{"formula": "In5GaSe6", "case": "neutral Ga-on-Se antisite (site 5 of 6) in a sheet, 36-atom cell", "xc": "DFT (r2SCAN)", "remark": "doubtful", "electron affinity (EA) [eV]": 5.1}
{"formula": "1T-SnSe2", "sg": "P-3m1", "case": "sheet, 2 layers", "xc": "vdW-DF-cx", "valence band maximum below the vacuum level [eV]": 6.0}
{"formula": "Mo2SSe2Te", "sg": "P3m1", "case": "neutral Te-on-Mo antisite (next to 3 S and 3 Se), 24-atom cell", "xc": "PBE+D3(BJ)", "average outward displacement of the defect's nearest neighbors [Å]": 0.140, "max. displacement of host atoms [Å]": 0.166}
{"formula": "BiVS2Se2", "sg": "Pm", "xc": "PBE+D3(BJ)", "heat of formation [eV atom⁻¹]": -0.5}